First-principles data

Crystal  System  Theory  Remark  ΔΔE_TS (covered − clean, each vs. gas phase) [eV]
the reaction O2* → 2 O* on Rh(111) precovered with 1.9 (EtCp) per nm²  1.57 nm² cell  r2SCAN+rVV10//rev-vdW-DF2  the same calculation in rev-vdW-DF2 missed its lab check on clean surfaces' barriers; the slab's lower magnetic state isn't used; the clean surface's value is doubtful; the clean surface's cell may differ in width  -0.30
reaction MoF* → Mo* + F* on Mo(321) precovered with 5.4 F per nm²  1.11 nm² cell  RPBE//rev-vdW-DF2  -  1.25
reaction Ru(PhEt)(chd)* + O* → Ru(cyclo[CH2CHCHCHCHCH])(PhEt)* + OH* on Ru(0001) precovered with 7.5 O per nm²  1.59 nm² cell, PhEt: ethylbenzene, chd: 1,3-cyclohexadiene  r2SCAN+rVV10//rev-vdW-DF2  the same calculation in rev-vdW-DF2 missed its lab check on clean surfaces' barriers; the clean surface's cell may differ in width  0.27